Computed values

With HSE06, we obtain for a molybdenum interstitial defect (Mo_{i}) in GaN (total magnetic moment 3 μB for q = +3 and 2 μB for q = +2) (remark: such values missed their lab check) a luminescence band width at 0 K for capture of an electron by the defect with charge +3 of 0.39 eV and an emission FWHM at 0 K for hole capture in charge state +2 of 0.40 eV.